When aluminum ruthenium oxide (AlRu₂O₆) (P4₂/mnm, no. 136) is calculated with r²SCAN, the mean atomic volume is 10.0 A^3/atom. When potassium strontium fluoride (K₂SrF₄) (Pbam, no. 55) is calculated with r²SCAN, the mean atomic volume is 18.9 A^3/atom. When the Fe-Ni compound Fe₅Ni₂ (R3̄m, no. 166) is calculated with r²SCAN, the mean atomic volume is 11.6 A^3/atom. When MgFeIr (P4mm) is calculated with r²SCAN, the mean atomic volume is 14.3 A^3/atom.